Calculated properties

SrAg2GaS4 [I-42m]
functional: DFT (r2SCAN)
sulfur 3p band centre (filled states only, Fermi level at zero): -2.88 eV

cubic YMgIrPd [#216]
functional: DFT (r2SCAN)
L* (CIELAB colour): 82
CIELAB red-green coordinate a*: 0.00
CIE b*: 10
chroma C*: 10

orthorhombic LaPd5P2 [#71]
functional: DFT (r2SCAN)
hyperbolic bandwidth: 0.00 eV
⟨ε2^inter⟩ (800–2500 nm): 31

Ni3Sn2Se2 [R-3m]
functional: DFT (r2SCAN)
average net Bader charge per Ni atom: 0.02 e
average net Bader charge per Sn atom: 0.59 e
average net Bader charge per Se atom: -0.62 e